At the r²SCAN level, Al₅Ag₃ (space group P2/m) shows a density of states within about 0.2 eV of the Fermi level of 0.288 states/eV per atom. According to GGA-PBEsol, Nb₂TaTi (space group F4̄3m) (on the lattice of TiTaW2) has a density of states within about 0.2 eV of the Fermi level of 1.635 states/eV per atom, a mean Fermi velocity of 4.432 10⁵ m/s, a Drude plasma energy (mean over directions) of 8.423 eV and a resistivity times mean free path, ρλ (mean over directions) of 3.792 10⁻¹⁶ Ω m².